First-principles data

tetragonal Rb₂NbO₃F (I4mm) / vdW-DF3-opt1 / directionally averaged hole effective mass (harmonic mean) 1.670 m₀
tetragonal CuAl₂SbSe₂ (I4̄m2) / r2SCAN / directionally averaged hole effective mass (harmonic mean) 0.312 m₀
monoclinic La₂Pt₂IBr (C2/m) / LDA (remark: doubtful) / directionally averaged hole effective mass (harmonic mean) 0.776 m₀
tetragonal AgCu₂PSe₄ (I4̄2m) / r2SCAN / directionally averaged hole effective mass (harmonic mean) 0.204 m₀
LiZrRhSi (F-43m) / r2SCAN / directionally averaged hole effective mass (harmonic mean) 0.914 m₀
rhombohedral As₂S₂Se (R3̄m) / r²SCAN+rVV10+SOC / directionally averaged hole effective mass (harmonic mean) 0.444 m₀
rhombohedral Ba₄SSe₃ (R3̄m) / r²SCAN+D4 / directionally averaged hole effective mass (harmonic mean) 0.564 m₀
trigonal CaSiTeO₆ (P312) / TPSS (remark: doubtful) / directionally averaged hole effective mass (harmonic mean) 4.224 m₀
hexagonal MgZnI₂ (P6₃/mmc) / PBEsol / directionally averaged hole effective mass (harmonic mean) 1.084 m₀ / elastic modulus C11 28.86 GPa / elastic modulus C12 7.13 GPa / elastic modulus C13 0.36 GPa / elastic modulus C33 8.76 GPa
orthorhombic Sc₄MoWN₈ (F222) / r²SCAN+SOC / directionally averaged hole effective mass (harmonic mean) 0.936 m₀ / alloy formation enthalpy from the Fddd parent compounds Sc₂WN₄ and Sc₂MoN₄ 0.094 meV atom⁻¹
rhombohedral Ca₂LaNbO₆ (R3) / WC / directionally averaged hole effective mass (harmonic mean) 3.125 m₀
monoclinic Na₄AlInI₆ (C2/m) / PBEsol (remark: doubtful: it relaxed to a cell whose proportions differ from the given one's by over 8%) / directionally averaged hole effective mass (harmonic mean) 0.454 m₀ / GH 7.86 GPa / polycrystalline Young's modulus (Hill) 20.51 GPa / maximum zone-centre phonon frequency ω_max of the modelled cell 164.2 cm-1 / alloy formation enthalpy from the Immm parent compounds Na₂AlI₃ and Na₂InI₃ 0.480 meV atom⁻¹ / ν (Hill average) 0.305
monoclinic Al₂Si₂O₇ (C2/m) / r2SCAN (remark: doubtful) / directionally averaged hole effective mass (harmonic mean) 1.899 m₀
orthorhombic BeHgZnSe₃ (Imm2) / GLLB-SC / directionally averaged hole effective mass (harmonic mean) 0.255 m₀
K2MgCdAs2 (P-4m2) / rMGGAC (remark: doubtful) / directionally averaged hole effective mass (harmonic mean) 0.629 m₀
rhombohedral CsLaSSe (R3m) / r2SCAN / directionally averaged hole effective mass (harmonic mean) 0.806 m₀
triclinic Na₂InAlSeS₃ (P1) / PBEsol / directionally averaged hole effective mass (harmonic mean) 0.689 m₀ / GH 9.99 GPa / polycrystalline Young's modulus (Hill) 26.98 GPa / ν (Hill average) 0.350 / polycrystalline longitudinal sound velocity 3.791 km/s
monoclinic Ga₄BrCl₃ (Cm) / HSE06+D3(BJ) (remark: doubtful: it relaxed to a cell whose proportions differ from the given one's by over 8%) / directionally averaged hole effective mass (harmonic mean) 0.245 m₀ / alloy formation enthalpy from the Cmcm parent compounds GaCl and GaBr 2.030 meV atom⁻¹
monoclinic CsRbCu₄V₂S₈ (Pm) / optB88-vdW / directionally averaged hole effective mass (harmonic mean) 1.425 m₀
orthorhombic Li₃Ti₃Ir₃Sn₂Si (Imm2) / r2SCAN (remark: doubtful) / directionally averaged hole effective mass (harmonic mean) 0.811 m₀
rhombohedral RbYIn₂Br₆ (R3) / r2SCAN / directionally averaged hole effective mass (harmonic mean) 1.449 m₀ / elastic modulus C11 19.60 GPa / elastic modulus C12 17.53 GPa / elastic modulus C13 9.50 GPa / elastic modulus C33 9.24 GPa
monoclinic Cs₂K₃LiF₆ (C2) / r²SCAN+D4 (remark: doubtful) / directionally averaged hole effective mass (harmonic mean) 3.389 m₀
monoclinic ScAlCl₆ (C2) / TASK / directionally averaged hole effective mass (harmonic mean) 1.874 m₀
LaPbSbO6 (P312) / BLYP (remark: doubtful) / directionally averaged hole effective mass (harmonic mean) 3.411 m₀